r²SCAN gives Ag₃Na₂KP₂ [No. 166] a formation energy from the elements of -0.37 eV/atom.
HSE predicts that potassium tetrafluoroaluminate (KAlF₄) [No. 63] has a calculated lowest direct bandgap of 9.67 eV.
GGA-PBE gives Cu₂Ca₃N₃ [No. 139] a net magnetic moment μ of 0.00 μ_B/atom.
r²SCAN+rVV10 gives molybdenum borocarbide (Mo₂BC) [No. 63] a formation energy from the elements of -0.30 eV/atom.
r²SCAN gives ScO [Pm-3m] a mean atomic volume of 13.3 A^3/atom.
HSE predicts that GeWO4 [Pmmn] has a calculated bandgap of 3.89 eV.
GGA-PBEsol predicts that Au₉Sr₂ [No. 47] has a calculated bandgap of 0.00 eV.
the Bethe-Salpeter equation (on r²SCAN's bands) gives SnGeF₄ [No. 4] a Bethe-Salpeter binding energy Eb of the first singlet exciton of 0.943 eV, an E(first bright exciton) − E(S1) of 0.000 meV, an E(first non-dark singlet) − E(S1) of 0.000 meV, a total oscillator strength of the first bright excitonic transition of 5.49 per nm³, a polarization-maximized oscillator strength of the lowest bright excitonic transition of 16.5 per nm³ and an exciton singlet–triplet splitting of 1031.5 meV.
r²SCAN+rVV10 gives Ni₆Cs₄Sb₃As₃ [No. 187] a formation energy from the elements of -0.35 eV/atom.
r²SCAN gives TiZr₄Te₄ [No. 87] (wavelength: 633, thickness: 10) a CIELAB yellow-blue coordinate b* of 6, a C* (CIE L*C*h) of 7, a solar absorptance of a flat surface of 49 %, a light transmittance τv of a layer of thickness 10 nm under daylight illumination of 38 %, a width of the hyperbolic energy window of 0.00 eV and a reflectivity difference ΔR between polarisations at λ = 633 nm of 9 points.
r²SCAN+rVV10 predicts that CuHg2S2I [Cmc21] has a theoretical density of 7.00 g/cc, a ΔE vs. competing phases of 29 meV atom⁻¹ and a cohesive energy of the solid of 2.45 eV/atom. When CuHg2S2I (orthorhombic) is measured, the density is 6.89 g/cm³ (calculated from X-ray cell).
r²SCAN+rVV10 gives AgCaBr₃ [No. 167] a mean atomic volume of 30.1 A^3/atom.
r²SCAN+rVV10 predicts that SrCaIBr3 [Pc] has a mean atomic volume of 33.1 A^3/atom.
r²SCAN predicts that Be₂SiP₃ [No. 44] has a mean atomic volume of 16.2 A^3/atom.
r²SCAN predicts that WNb₂ [No. 139] has a mean atomic volume of 17.2 A^3/atom.
rev-vdW-DF2 predicts that Hf₄SbTe₃ [No. 187] has a formation energy from the elements of -0.63 eV/atom.
r²SCAN+rVV10, from the optical spectrum gives HgAu₂K₃ [No. 63] an intraband plasma energy ħω_p of 3.22 eV.
PBEsol, from the optical spectrum predicts that WTiP₂ [No. 194] (wavelength: 633, thickness: 10) has an intraband plasma energy ħω_p of 2.73 eV.
HSE gives potassium hexafluoroaurate (KAuF₆) [No. 148] a calculated lowest direct bandgap of 4.46 eV.
r²SCAN+rVV10 predicts that BaSrNH [R-3m] has a theoretical density of 4.71 g/cc, a ΔE vs. competing phases of 19 meV atom⁻¹ and a cohesive energy of the solid of 3.58 eV/atom.
r²SCAN predicts that cadmium orthosilicate (Cd₂SiO₄) [No. 70] has a calculated bandgap of 2.17 eV.
r²SCAN+rVV10 gives TaTl₃O₄ [No. 44] a net magnetic moment μ of 0.00 μ_B/atom.
r²SCAN, with a core hole gives Ti(N3)Cl3 [P-1] an average N 1s binding energy (core-hole method) of 398.80 eV and a site-to-site spread in N 1s binding energy (max − min) of 4.32 eV.
r²SCAN gives LiHgBS3 [Cc] a high-frequency dielectric constant of 5.30.
r²SCAN gives TaPbS₂ [No. 194] a theoretical density of 8.58 g/cc, a ΔE vs. competing phases of -19 meV atom⁻¹, a cohesive energy of the solid of 5.18 eV/atom and a density of states at the Fermi energy of 0.30 per eV per atom.
GGA-PBEsol predicts that AlMoB MAB phase (wavelength: 250, thickness: 10) has a CIELAB yellow-blue coordinate b* of -4, a C* (CIE L*C*h) of 4, a solar absorptance of a flat surface of 51 %, a light transmittance τv of a layer of thickness 10 nm under daylight illumination of 21 %, a width of the hyperbolic energy window of 0.00 eV and a reflectivity difference ΔR between polarisations at λ = 250 nm of 4 points.
HSE gives Zn₂TeO₃Cl₂ [No. 56] a calculated lowest direct bandgap of 5.11 eV.
anisotropic Eliashberg theory in PBEsol predicts that SnAgNa₂ [No. 216] has a Tc obtained by solving the anisotropic Eliashberg equations of 0.2 K.
r²SCAN gives YKO₂ [No. 194] a net magnetic moment μ of 0.00 μ_B/atom.
r²SCAN predicts that Al₂IrLi₃ [No. 164] has a mean atomic volume of 14.9 A^3/atom.
isotropic Eliashberg theory in PBEsol predicts that AgSeS [No. 31] has an isotropic Migdal–Eliashberg critical temperature of 1.4 K.
r²SCAN+rVV10 predicts that SnLiBr₃ [No. 173] has a formation energy from the elements of -1.15 eV/atom.